First-principles data

Compound; Symmetry; Theory; Result
SiBiP; P3m1; r2SCAN+rVV10; "ε_2^inter(0.5 eV) 0.00; ε_2^inter(0.75 eV) 0.33; ε_2^inter(1 eV) 0.79; ε_2^inter(1.25 eV) 0.85; ε_2^inter(1.5 eV) 1.6; ε_2^inter(2 eV) 2.7"
tetragonal AgPd₆Rh; P4/mmm, tetragonal; DFT-r2SCAN; "shortest Pd–Pd bond length 2.74 Å; closest Rh–Pd contact distance 2.74 Å; closest Pd–Ag contact distance 2.78 Å"
orthorhombic CuLu₂CsS₄; Cmcm, orthorhombic; DFT-r2SCAN; "closest Cu–S contact distance 2.30 Å; closest Lu–S contact distance 2.65 Å; closest Cs–S contact distance 3.28 Å"
monoclinic MoFeSr₂O₆; C2/m, monoclinic; r2SCAN+U; DOS at E_F 0.10 per eV per atom
monoclinic Fe₂Ca₂LiN₃; C2/c, monoclinic; r2SCAN shifted to the HSE06 gap; "RI (long-wavelength limit) 2.85; electronic part of the relative permittivity (ε_el) 8.12; refractive index at 589 nm 3.44; Δn (long-wavelength limit) 0.521; birefringence (λ = 589 nm) 1.021; photon energy hν at the 1 per micron onset of direct absorption 1.71 eV"
trigonal SnNpHgBr₆; P312, trigonal; r2SCAN+rVV10; volume per atom 38.8 A^3/atom
rhombohedral In₆CuNiBa₂; R-3m, rhombohedral; DFT-r2SCAN; "mean Bader basin volume V_Bader of Ba 30.2 Å³; mean Bader basin volume V_Bader of Ni 16.4 Å³; mean Bader basin volume V_Bader of Cu 19.4 Å³; mean Bader basin volume V_Bader of In 28.7 Å³"
monoclinic WRb₂F₇; C2/c, monoclinic; r2SCAN+U; "mean Bader basin volume V_Bader of Rb 26.6 Å³; mean Bader basin volume V_Bader of W 9.1 Å³; mean Bader basin volume V_Bader of F 15.3 Å³"
hexagonal InLa₂; P-6m2, hexagonal; DFT-r2SCAN; total magnetic moment per atom 0.00 μB/atom
trigonal Ca₂SrSb₂; P-3m1, trigonal; r2SCAN+rVV10; "m_n* parallel to the (001) plane 0.57 mₑ; c-axis electron effective mass 0.98 mₑ"
SrLa2O4; Cmcm; DFT-r2SCAN; "m_e* (DOS) 0.94 mₑ; effective density of states in the conduction band at 300 K 2.3e+19 per cm³; energy distance from the lowest conduction band to the next 0.17 eV; hole mass 2.3 mₑ; hole density-of-states effective mass 5.5 mₑ; hole effective density of states (Nv) at 300 K 3.3e+20 per cm³"
C30H20Cu4N2O16; P-1; r2SCAN+rVV10; "mean Bader basin volume V_Bader of N 13.3 Å³; mean Bader basin volume V_Bader of H 5.4 Å³; mean Bader basin volume V_Bader of Cu 10.7 Å³; mean Bader basin volume V_Bader of C 9.1 Å³; mean Bader basin volume V_Bader of O 14.8 Å³"
rhombohedral Ga₂CaSb₂; R-3m, rhombohedral; r2SCAN+rVV10; ρ × λ (worst axis) 299 ×10⁻¹⁶ Ω m²
orthorhombic CuPtRuTi; Pmmm, orthorhombic; DFT-r2SCAN; "plasma energy 4.02 eV; Fermi-surface rms average of v_F 3.53 ×10⁵ m/s; ρ·λ 12.2 ×10⁻¹⁶ Ω m²; lowest free-carrier plasma energy 3.17 eV; maximum plasma frequency 4.84 eV; ρλ along the most favorable axis 8.55 ×10⁻¹⁶ Ω m²"
Ba2SrCa3Te6; C2/m; r2SCAN+rVV10; "E above hull 24 meV/atom; cohesive energy 4.32 eV atom⁻¹; mass density 4.75 g/cm^3; E_form (SOC) -1.976 eV atom⁻¹"
orthorhombic CrHo₃B₇; Cmcm, orthorhombic; DFT-r2SCAN; largest sphere-integrated spin magnetic moment (4f moments omitted) 1.57 μ_B
trigonal AlSrSiH; P3m1, trigonal; r2SCAN + spin-orbit coupling; "valence-band spin splitting 8 meV; VB spin-splitting coefficient α 0.15 eV Å; SOC-induced conduction-band spin splitting 3 meV; linear spin-splitting coefficient of the conduction band 0.08 eV Å"
orthorhombic TcRb₃O₃; Cmcm, orthorhombic; DFT-HSE06; computed energy gap 3.07 eV
C8N4S3; P21/c; DFT-HSE06; computed energy gap 2.34 eV
orthorhombic La₄P₃S; Cmmm, orthorhombic; r2SCAN+rVV10; E_f -2.03 eV atom⁻¹
rhombohedral Au₆Cu; R-3m, rhombohedral; DFT-r2SCAN; DOS at E_F 0.27 per eV per atom
orthorhombic CmVS₃; Pnma, orthorhombic; DFT-r2SCAN; "V_zz at the V nucleus 1.47 ×10²¹ V/m²; V quadrupolar asymmetry parameter η_Q 0.49; V quadrupolar coupling constant C_Q (absolute value) 1.85 MHz; maximum vanadium nuclear quadrupole resonance (NQR) frequency 0.388 MHz"
hexagonal RhYSb; P-62m, hexagonal; DFT-r2SCAN; "ε′(633 nm) 11; imaginary relative permittivity (2nk) at 633 nm 14"
tetragonal Bi₂Ca₄Te; I-42d, tetragonal; r2SCAN+rVV10; "first-order pressure coefficient of the electronic gap -31.1 meV/GPa; computed band gap volume deformation potential 1.23 eV; bulk modulus B 39.4 GPa"